Calculated properties

When CsTlMg2Sb2 (P-3m1) is calculated with MACE-MPA-0 (machine-learned potential), the shear modulus (Hill average) is 12.92 GPa, the Young's modulus (Hill average) is 32.21 GPa, the elastic constant C11 is 46.16 GPa, the elastic constant C12 is 16.66 GPa, the elastic constant C13 is 10.91 GPa and the elastic constant C33 is 28.50 GPa.
When orthorhombic CrPSiO (Pmc2₁) is calculated with PET-OMat-S (machine-learned potential) (remark: not the ground state; without LO-TO splitting), the highest zone-center phonon frequency is 998 cm-1.
We ran HSE06 on Nb7Ru (Im-3m) (+4.5% uniaxial strain along [001]) and found that its density of states within about 0.2 eV of the Fermi level is 0.877 states/eV per atom, its energy relative to the unstrained cell is 21.45 meV/atom and its uniaxial stress, positive in tension is 9.525 GPa.
We ran PBEsol on RbKP6 (P4/nbm) and found that its energy relative to the I422 order is -2.569 meV/atom.
We ran r²SCAN on monoclinic NaBi₂S₃F (P2₁/m) and found that its median energy of the optical transitions is 4.329 eV.
When trigonal Co-Au compound Co₇Au₂ (P-31m) is calculated with PBEsol, the volume is 12 Å³/atom.
We ran LDA (VWN) on cubic plutonium germanide (PuGe₃) (Pm-3m) (remark: not the ground state) and found that its density of states within about 0.4 eV of the Fermi level is 1.391 states/eV per atom and its largest spin moment on one atom is 4.677 μB.
When triclinic C₃₄H₂₀F₄O₂ (P-1) (at 6 GPa) is calculated with rev-vdW-DF2 (remark: doubtful), the mean electron effective mass is 1.99 m_e.
We ran PBEsol on orthorhombic lanthanum scandium bismuth antimonide (La₃ScBiSb₃) (Amm2) and found that its volume is 32 Å³/atom.
When monoclinic In₂PAs (Pm) (ε_biax = +1.6% in the (001) plane) is calculated with HSE06, the calculated smallest direct gap is 0.675 eV.
We ran PBEsol on orthorhombic calcium bismuth gallium sulfide (Ca₂BiGaS₅) (Cmc2₁) (at 6 GPa) and found that its volume is 20 Å³/atom.
When Nb4Mo3Ni2 (P-3m1) (-2.25% uniaxial strain along [1-100], other dimensions held) is calculated with LDA, the density of states within about 0.2 eV of the Fermi level is 1.072 states/eV per atom.
When monoclinic yttrium molybdenum oxide (Y₅Mo₂O₁₂) (C2/m) is calculated with BEEF-vdW, the net magnetic moment is 0.1 μB/atom.
We ran r²SCAN on rhombohedral cadmium yttrium oxide (Cd₃Y₂O₆) (R3m) and found that its mean electron effective mass is 0.29 m_e.
When cubic strontium ruthenium aluminum oxide (Sr₂RuAlO₆) (Fm-3m) (biaxially strained by +2% in the (001) plane, cell otherwise fixed) is calculated with LDA (remark: not the ground state), the density of states within about 0.2 eV of the Fermi level is 0.520 states/eV per atom, the spin polarisation near the Fermi level is -2.62 % and the largest spin moment on one atom is 1.028 μB.
When rhombohedral Ir-Ag-Cu-Al compound Ir₂AgCu₃Al₂ (R3m) (constrained to the Ni₂AgCu₃Al₂ lattice) is calculated with LDA, the density of states within about 0.2 eV of the Fermi level is 0.417 states/eV per atom.
We ran PBEsol on MgHg2Be2Te5 (I-4m2) and found that its lowest optical phonon at the zone centre (negative if imaginary) is 20.61 cm⁻¹.
We ran r2SCAN+SOC on tetragonal barium platinum arsenide (BaPt₂As) (I-42d) and found that its density of states within about 0.2 eV of the Fermi level is 0.312 states/eV per atom.
When monoclinic LaYFe₂CSi₂ (Cm) is calculated with r²SCAN, the lattice constant a is 10.76 Å, the lattice constant b is 3.972 Å, the lattice constant c is 6.943 Å, the density is 5.845 g/cm³, the mean distance to the nearest neighbour is 2.169 Å and the β of the conventional cell is 128.7 °.
We ran PBEsol+DMFT on VRhAuZn (I-4m2) (on the lattice of TaRhAuZn) and found that its largest lasting moment of a d shell in the paramagnet is 2.010 μB and its largest instantaneous moment of a d shell is 2.631 μB.
When A15 V₃Pt (Pm-3n) (ε_biax = -1% in the (001) plane) is calculated with r²SCAN, the density is 10.67 g/cm³, the mean distance to the nearest neighbour is 2.444 Å, the shortest distance from Pt to its first shell of neighbours is 2.653 Å, the longest distance from Pt to its first shell of neighbours is 2.682 Å and the strain normal to the (001) plane is 0.649 %.
We ran PBEsol on tetragonal strontium hafnium sulfide (I4/mcm) (remark: doubtful) and found that its mean electronic relative permittivity is 9.296 and its long-wavelength refractive index (mean over directions) is 3.049.
We ran HSE06 on trigonal GaGeSb (P-3m1) and found that its calculated band gap is 0.0 eV.
We ran PBEsol on orthorhombic Mn-Co-Au compound Mn₂Co₃Au₃ (Pmmm) and found that its formation energy is 0.1 eV/atom.